First-principles data

| Compound | Space group | Method | Remark | Result | measured |
|---|---|---|---|---|---|
| MgCdZn2Se4 | P3m1 | PET-OMat-S+D3(BJ) (machine-learned potential) | - | shear modulus (VRH average) 19.22 GPa; Young's modulus E in the Hill approximation 51.59 GPa; elastic constant C11 79.94 GPa; elastic constant C12 44.20 GPa; elastic constant C13 35.75 GPa; elastic constant C33 99.95 GPa | - |
| BaLaNi₂Sb₂ (barium lanthanum nickel antimonide) | P-3m1 | SevenNet-l3i5 (machine-learned potential) | - | shear modulus (VRH average) 21.71 GPa; Young's modulus E in the Hill approximation 58.34 GPa; elastic constant C11 108.8 GPa; elastic constant C12 69.36 GPa; elastic constant C13 37.43 GPa; elastic constant C33 76.20 GPa | - |
| Ca₃MoO₆ (calcium molybdenum oxide) | R-3 | PBEsol | - | shear modulus (VRH average) 50.13 GPa; Young's modulus E in the Hill approximation 131.4 GPa; elastic constant C11 198.6 GPa; elastic constant C12 73.34 GPa; elastic constant C13 85.22 GPa | - |
| FrPbF₃ (francium lead fluoride) | R3c | B3LYP+SOC | - | shear modulus (VRH average) 5.67 GPa; Young's modulus E in the Hill approximation 15.59 GPa; elastic constant C11 28.93 GPa; elastic constant C12 18.08 GPa; elastic constant C13 14.88 GPa; elastic constant C33 34.66 GPa | - |
| InAlPBi | P2221 | PBEsol | - | shear modulus (VRH average) 24.28 GPa; Young's modulus E in the Hill approximation 63.21 GPa; VRH Poisson's ratio 0.301; polycrystalline longitudinal elastic wave velocity v_l 3.897 km s⁻¹; transverse wave speed c_T in a polycrystalline solid 2.078 km s⁻¹; θ_D from elastic constants 227.1 K | - |
| intermetallic RbKNaBi | F-43m | PBEsol | - | shear modulus (VRH average) 7.41 GPa; Young's modulus E in the Hill approximation 19.06 GPa; elastic constant C11 23.16 GPa; elastic constant C12 10.71 GPa; elastic constant C44 8.32 GPa; VRH Poisson's ratio 0.286 | - |
| CaLaCuGa | F-43m | PET-OMat-S (machine-learned potential) | - | shear modulus (VRH average) 22.44 GPa; Young's modulus E in the Hill approximation 58.19 GPa; elastic constant C11 68.02 GPa; elastic constant C12 37.42 GPa; elastic constant C44 29.01 GPa; VRH Poisson's ratio 0.296 | - |
| Ra2ZnF6 | P-3m1 | PET-MAD-S 1.6 (machine-learned potential) | - | shear modulus (VRH average) 29.09 GPa; Young's modulus E in the Hill approximation 76.69 GPa; elastic constant C11 108.6 GPa; elastic constant C12 48.76 GPa; elastic constant C13 57.88 GPa; elastic constant C33 88.16 GPa | - |
| Ba2TlVO6 | I4/m | PBEsol | - | shear modulus (VRH average) 41.89 GPa; Young's modulus E in the Hill approximation 114.4 GPa; elastic constant C11 223.1 GPa; elastic constant C12 95.85 GPa; elastic constant C13 105.3 GPa | - |
| intermetallic Ta₃Mn₂ | R-3m | PET-OMat-S (machine-learned potential) | - | shear modulus (VRH average) 79.11 GPa; Young's modulus E in the Hill approximation 211.4 GPa; elastic constant C11 310.1 GPa; elastic constant C12 171.1 GPa; elastic constant C13 168.3 GPa; elastic constant C33 300.2 GPa | - |
| intermetallic Pt₈Ag | I4/mmm | EAM (force field) | - | shear modulus (VRH average) 63.39 GPa; Young's modulus E in the Hill approximation 176.4 GPa; elastic constant C11 361.1 GPa; elastic constant C12 206.8 GPa; elastic constant C13 240.7 GPa; elastic constant C33 333.8 GPa | - |
| ordered La₂GeBr₁.₅Cl₀.₅ | Cm | PET-MAD-S 1.6+D3(BJ) (machine-learned potential) | - | shear modulus (VRH average) 17.44 GPa; Young's modulus E in the Hill approximation 42.72 GPa; VRH Poisson's ratio 0.224 | - |
| MgBeGe₂P₄ | I-4 | PET-OMAD-S (machine-learned potential) | - | shear modulus (VRH average) 39.04 GPa; Young's modulus E in the Hill approximation 100.1 GPa; elastic constant C11 110.9 GPa; elastic constant C12 58.47 GPa; elastic constant C13 59.10 GPa; elastic constant C33 115.7 GPa | - |
| Ga₅N₄P | Imm2 | PET-MAD-S 1.6 (machine-learned potential) | - | shear modulus (VRH average) 87.47 GPa; Young's modulus E in the Hill approximation 220.8 GPa; VRH Poisson's ratio 0.262; empirically estimated Vickers hardness 13.21 GPa; polycrystalline longitudinal elastic wave velocity v_l 6.930 km s⁻¹; transverse wave speed c_T in a polycrystalline solid 3.934 km s⁻¹ | - |
| intermetallic TiTaNbRu₃ | P4mm | MACE-MPA-0 (machine-learned potential) | - | shear modulus (VRH average) 64.14 GPa; Young's modulus E in the Hill approximation 174.1 GPa; elastic constant C11 329.6 GPa; elastic constant C12 116.4 GPa; elastic constant C13 151.1 GPa; elastic constant C33 328.9 GPa | - |
| scheelite-type calcium molybdate | - | PET-OMAD-S (machine-learned potential) | - | shear modulus (VRH average) 35.17 GPa; Young's modulus E in the Hill approximation 92.19 GPa; elastic constant C11 140.9 GPa; elastic constant C12 66.17 GPa; elastic constant C13 49.29 GPa; elastic constant C33 124.1 GPa | shear modulus = 39.9 GPa (powellite, single crystal, 298 K, isotropic average), Young's modulus = 103 GPa, C11 = 144 GPa (single crystal, 293 K), C12 = 64.8 GPa (single crystal, 293 K), C13 = 46.6 GPa (tetragonal, single crystal, 298 K), C33 = 126 GPa (single crystal, 293 K) |
| InAl₂PAs₂ | I-4m2 | GFN1-xTB (tight binding) | - | shear modulus (VRH average) 17.27 GPa; Young's modulus E in the Hill approximation 47.58 GPa; elastic constant C11 100.5 GPa; elastic constant C12 40.71 GPa; elastic constant C13 55.06 GPa; elastic constant C33 80.44 GPa | - |
| Cr2CSn | P63/mmc | HSE06 | doubtful | shear modulus (VRH average) 74.60 GPa; Young's modulus E in the Hill approximation 185.2 GPa; elastic constant C11 240.0 GPa; elastic constant C12 85.48 GPa; elastic constant C13 57.14 GPa; elastic constant C33 203.7 GPa | - |
| TiMo2Pt | P42/mmc | EAM (force field) | - | shear modulus (VRH average) 78.58 GPa; Young's modulus E in the Hill approximation 209.6 GPa; elastic constant C11 348.4 GPa; elastic constant C12 124.1 GPa; elastic constant C13 137.1 GPa; elastic constant C33 405.7 GPa | - |
| TiCr₅Se₆ (titanium chromium selenide) | P-31m | MACE-MPA-0 (machine-learned potential) | - | shear modulus (VRH average) 21.76 GPa; Young's modulus E in the Hill approximation 58.02 GPa; highest zone-center phonon frequency of the computed cell 170.0 cm-1; VRH Poisson's ratio 0.333; polycrystalline longitudinal elastic wave velocity v_l 3.903 km s⁻¹; transverse wave speed c_T in a polycrystalline solid 1.954 km s⁻¹ | - |
| Ca₂GeTe₃ | P-3m1 | PET-OMAD-S (machine-learned potential) | - | shear modulus (VRH average) 26.94 GPa; Young's modulus E in the Hill approximation 66.04 GPa; elastic constant C11 72.54 GPa; elastic constant C12 17.53 GPa; elastic constant C13 28.52 GPa; elastic constant C33 66.91 GPa | - |
| LaAuO | P4/nmm | vdW-DF | - | shear modulus (VRH average) 20.60 GPa; Young's modulus E in the Hill approximation 55.60 GPa; elastic constant C11 100.9 GPa; elastic constant C12 41.98 GPa; elastic constant C13 44.86 GPa | - |
| Mg₄CoNiO₆ (magnesium cobalt nickel oxide) | C2/m | PBEsol | - | shear modulus (VRH average) 101.4 GPa; Young's modulus E in the Hill approximation 255.1 GPa; highest zone-center phonon frequency of the computed cell 610.6 cm-1; maximum local spin moment 2.535 Bohr magnetons; mixing enthalpy with respect to P-3m1 Mg₂NiO₃ and P-3m1 Mg₂CoO₃ 10.60 meV/atom; VRH Poisson's ratio 0.257 | - |
| ZrS2 | Fd-3m | r2SCAN | - | shear modulus (VRH average) 30.05 GPa; Young's modulus E in the Hill approximation 73.58 GPa; elastic constant C11 72.60 GPa; elastic constant C12 30.38 GPa; elastic constant C44 38.08 GPa | - |